Computed values

O3-NaTiS2, neutral missing Ti atom (V(Ti)), 28-atom cell; rev-vdW-DF2; density of states within about 0.4 eV of the Fermi energy: 0.400 states/eV per atom
U3Fe2PtGa3 (space group P-6, #174); DFT (r2SCAN) (remark: doubtful: the cell isn't fully relaxed); density of states within about 0.4 eV of the Fermi energy: 1.198 states/eV per atom; spin polarization around the Fermi energy: 57.66 %; maximum site-projected spin moment: 2.279 μ_B; alloy formation enthalpy from the P-62m parent compounds UPtGa and UFeGa: 24.42 meV/atom